First-principles data

Formula	Space group	Case	Theory	Remark	Result
B-tantalum pentoxide	-	F-on-O substitution, 8f Wyckoff site, 2 Ta neighbours, mean distance 1.92 Å	HSE06	this method missed its lab check on levels	zero-phonon line for hole capture in charge state 0 4.53 eV; E_rel (h⁺ capture at q = 0) 0.69 eV; average vibrational quantum for hole capture by a center of charge 0 88 meV; lower limit of the Huang-Rhys parameter for hole capture at q = 0 7.9; classical NMP hole-capture barrier (initial charge state 0) 5.30 eV; E_em (radiative h⁺ capture, initial charge 0) 3.84 eV
diamond (carbon)	-	Se at a substitutional site	DD-RSH-CAM	-	zero-phonon line for hole capture in charge state +1 3.07 eV; E_rel (h⁺ capture at q = +1) 0.66 eV; average vibrational quantum for hole capture by a center of charge +1 91 meV; lower limit of the Huang-Rhys parameter for hole capture at q = +1 7.2; classical NMP hole-capture barrier (initial charge state +1) 2.21 eV; E_em (radiative h⁺ capture, initial charge +1) 2.41 eV
ScAl7N8	Cm	H on N's site, an ordered alloy, on the 4b site with 3 Al + 1 Sc neighbours at a mean 1.91 Å	HSE06	a charge may not be stable	zero-phonon line for hole capture in charge state +1 2.90 eV; E_rel (h⁺ capture at q = +1) 1.22 eV; average vibrational quantum for hole capture by a center of charge +1 73 meV; lower limit of the Huang-Rhys parameter for hole capture at q = +1 16.7; classical NMP hole-capture barrier (initial charge state +1) 0.58 eV; E_em (radiative h⁺ capture, initial charge +1) 1.68 eV
2H-molybdenum diselenide	-	interstitial C	DD-RSH-CAM	a lower state may be missing; a charge may not be stable; this method missed its lab check on levels	zero-phonon line for hole capture in charge state -1 0.82 eV; E_rel (h⁺ capture at q = -1) 0.50 eV; average vibrational quantum for hole capture by a center of charge -1 21 meV; lower limit of the Huang-Rhys parameter for hole capture at q = -1 24.3; classical NMP hole-capture barrier (initial charge state -1) 0.05 eV